DFT (PBEsol) predicts that the Al₃Cu₂Hf₂NiSc(010) surface [Amm2] (11.1-Å-thick slab) has an electronic density of states near the Fermi level (within about 0.2 eV) of 0.783 states/eV per atom.
BEEF-vdW gives the Ni₆SbTe₂(100) surface [I4mm] (3.8-Å-thick slab) (remark: doubtful: it includes the strain energy of another functional's geometry) a surface energy of 1.03 J m-2.
DFT (r2SCAN) predicts that a neutral S vacancy (V_S) (site 4 of 5) in a sheet of NbS₅TeW₂ (simulation box of 27 atoms) (remark: doubtful) has a work function φ of 4.98 eV.
DFT (r2SCAN) gives AsBGeSi [P4̄] a formation enthalpy of -0.03 eV per atom.
GAM predicts that the GaRu₄Y₅(101) surface [P4/mmm] (13.3-Å-thick slab) (remark: doubtful) has an electronic density of states near the Fermi level (within about 0.2 eV) of 0.750 states/eV per atom.
optB86b-vdW predicts that Sb incorporated on the Nb sublattice (Sb_Nb) in δ′-NNb (sublattice concentration 1/18) has an electronic density of states near the Fermi level (within about 0.4 eV) of 0.252 states/eV per atom.
HSE12s predicts that a neutral F vacancy (site 4 of 6) in CsSnGaF6 [P1] (27-atom cell) has a calculated largest energy gap near the Fermi level of 2.128 eV, a calculated E_LUMO − E_HOMO of 1.677 eV, a net μ_spin per cell of 1 μ_B and a max. atomic spin moment m_s of 0.108 μ_B.
PET-OMAD-S (machine-learned potential) gives Ag₄Au₃Sn₂ [C2/m] a mean atomic volume of 18.1 Å^3/atom.
DFT (r2SCAN) predicts that a neutral In vacancy (V_In) (9-fold site) in Ga₂In₅Sn₄ [C2/m] (simulation box of 33 atoms) has an average outward displacement of the defect's nearest neighbors of -0.305 Å and a maximum host-atom displacement of 1.488 Å.
SevenNet-0 (machine-learned potential) predicts that a neutral Mg vacancy (V_Mg) in MgSn₃ [I4/mmm] (supercell of 32 atoms, under magnesium-rich conditions) has an E_form of 0.27 eV.
SG4 gives the AuGaMg₂Se₄(100) surface [I4̄2m] (14.8-Å-thick slab) (remark: doubtful: it includes the strain energy of another functional's geometry) a surface energy of 0.51 J m-2.
B3PW91 predicts that BMg₃N₃ [P6₃/mmc] has a calculated largest energy gap near the Fermi level of 2.973 eV and a calculated E_LUMO − E_HOMO of 2.973 eV.